Simulation summary

At the r²SCAN level, V3MoO6 (space group R3) shows a density of 5.57 g/cm³, an energy above competing phases of 35 meV/atom and a cohesive energy of 6.10 eV/atom.
At the r²SCAN level, stannite-type Cu2MgSnSe4 shows a density of 5.07 g/cm³, an energy above competing phases of 20 meV/atom and a cohesive energy of 3.47 eV/atom. As measured, it has a density of 5.188 g/cm³ (tetragonal, directly measured density).
At the r²SCAN level, PuIn5 intermetallic (space group No. 65) shows a density of 8.88 g/cm³, a cohesive energy of 2.78 eV/atom and a states at Fermi level of 0.66 per eV per atom.
At the r2SCAN+U+rVV10 level, barium manganese iodide (Ba2MnI6) (space group No. 14) shows a density of 5.04 g/cm³ and an energy above competing phases of 3 meV/atom.
At the r²SCAN level, Hf32F (space group Pm-3m) (no spin) shows a density of 13.21 g/cm³, a cohesive energy of 6.31 eV/atom and a states at Fermi level of 1.101 per eV per atom.
At the r²SCAN level, CaGa2Sb2O7 (space group R32) shows a density of 4.67 g/cm³, an energy above competing phases of 56 meV/atom and a cohesive energy of 4.72 eV/atom.
At the r²SCAN level, yttrium bismuth selenide (Y3BiSe2) (space group No. 12) shows a density of 6.64 g/cm³, an energy above competing phases of 21 meV/atom, a cohesive energy of 4.98 eV/atom and a states at Fermi level of 0.39 per eV per atom.
At the r²SCAN level, ErPdSi (space group Pmmn) shows a density of 9.17 g/cm³, an energy above competing phases of -45 meV/atom and a states at Fermi level of 0.28 per eV per atom.
At the r2SCAN+rVV10 level, Cu2HgSnTe3S (space group No. 8) shows a density of 6.52 g/cm³, an energy above competing phases of 36 meV/atom and a cohesive energy of 3.06 eV/atom.
At the r2SCAN+rVV10 level, LuTaO4 (space group Pbcn) shows a density of 9.09 g/cm³ and a cohesive energy of 7.60 eV/atom. Experiment gives LuTaO4 (phase not stated) a density of 9.75 g/cm³.
At the r2SCAN+D4 level, LiSbO2 (space group No. 15) shows a density of 4.38 g/cm³ and an energy above competing phases of 51 meV/atom.
At the vdW-DF3-opt2 level, orthorhombic InS shows a density of 5.18 g/cm³ and an energy above competing phases of -20 meV/atom. In the lab, it shows a density of 5.18 g/cm³.
At the r2SCAN+rVV10 level, Mg5Te4Se (space group No. 82) shows a density of 3.72 g/cm³, an energy above competing phases of 12 meV/atom and a cohesive energy of 3.29 eV/atom.
According to r2SCAN+rVV10, LaCO (space group No. 12) has a density of 5.41 g/cm³, an energy above competing phases of 49 meV/atom and a cohesive energy of 7.08 eV/atom.
According to r²SCAN, Ho8Cu8CdPb7 intermetallic (space group No. 42) (treated as non-magnetic) has a density of 10.70 g/cm³ and a states at Fermi level of 0.407 per eV per atom.
At the r²SCAN level, hafnon (HfSiO4) shows a density of 6.95 g/cm³, an energy above competing phases of -40 meV/atom and a cohesive energy of 7.18 eV/atom. In the lab, it shows a density of 6.97 g/cm³ (hafnon (zircon type)).
According to r2SCAN+rVV10, Sc5AsS4 (space group No. 71) has a density of 3.93 g/cm³, an energy above competing phases of 12 meV/atom, a cohesive energy of 5.69 eV/atom and a states at Fermi level of 0.47 per eV per atom.
According to r²SCAN, PbGeO3 (space group No. 148) has a density of 6.35 g/cm³, an energy above competing phases of -20 meV/atom and a cohesive energy of 4.69 eV/atom. Experimentally, PbGeO3 (phase not stated) has a density of 6.54 g/cm³ (single crystal).
According to r²SCAN, titanium molybdenum silicide (Ti3Mo2Si3) (space group No. 38) has a density of 5.91 g/cm³, an energy above competing phases of 93 meV/atom, a cohesive energy of 5.54 eV/atom and a states at Fermi level of 0.59 per eV per atom.
According to r²SCAN, Zr2Au (space group I4/mmm) has a density of 9.93 g/cm³, an energy above competing phases of -2 meV/atom, a cohesive energy of 5.39 eV/atom and a states at Fermi level of 0.42 per eV per atom.
At the r2SCAN+rVV10 level, yttrium telluride (YTe2) (space group No. 129) shows a density of 6.59 g/cm³, a cohesive energy of 4.49 eV/atom and a states at Fermi level of 0.16 per eV per atom.
At the r²SCAN level, tetragonal Mn2B (space group I4/mcm) shows a density of 7.30 g/cm³, a cohesive energy of 4.49 eV/atom and a states at Fermi level of 0.303 per eV per atom. Experiment gives it a density of 7.2 g/cm³ (CuAl2 type, directly measured, not X-ray, direct density measurement).
According to optB88-vdW, BiI3-type VBr3 has a density of 4.50 g/cm³, an energy above competing phases of -37 meV/atom and a states at Fermi level of 1.22 per eV per atom. Measurements on it find a density of 4.2 g/cm³ (BiI3 type, 298 K, pycnometer).
At the r2SCAN+rVV10 level, Ag2HgSnTe2Se2 (space group No. 5) shows a density of 6.48 g/cm³, an energy above competing phases of 41 meV/atom and a cohesive energy of 2.82 eV/atom.